First-principles data

Pt3SeS3Te2 (space group P3m1) (+2.4% (0001) biaxial strain) was studied in r²SCAN+D3(BJ), where its strain normal to the (0001) plane equals -4.303 %.
Ge3H12GaN (space group R3m) was studied in PET-MAD-S 1.6+D3(BJ) (machine-learned potential), where its elastic constant C11 equals 12.73 GPa, its elastic constant C12 equals 8.18 GPa, its elastic constant C13 equals 4.65 GPa, its elastic constant C33 equals 15.53 GPa and its elastic constant C44 equals 4.11 GPa.
Within DFT-PBEsol, CsRbHBr (space group R3m) is found to have a mean electronic relative permittivity of 2.830, a long-wavelength refractive index (mean over directions) of 1.682 and a birefringence (extraordinary less ordinary index) of 0.012.
Within r²SCAN+D3(BJ), KNa2VSe4 (space group I-42m) (remark: doubtful) is found to have a static permittivity of 10.3.
ScPtIn (space group P-62m) was studied in hybrid DFT (HSE06), where its energy of formation equals -1.09 eV per atom.
rhombohedral In2O3 was studied in DD-RSH-CAM+SOC, where its calculated band gap equals 3.80 eV. Experimentally, In2O3 (R-3c) has an optical gap of 3.7 eV (corundum (α)).
cubic MnZrF6 (space group Fm-3m) (-1% (001) biaxial strain) was studied in PET-OMat-S (machine-learned potential), where its energy relative to the unstrained cell equals 2.069 meV/atom and its mean in-plane stress, positive in tension equals -1.900 GPa.
Within vdW-DF-cx, SrLaCu2Sb2 (space group P-3m1) is found to have a density of states within about 0.2 eV of the Fermi level of 0.353 states/eV per atom.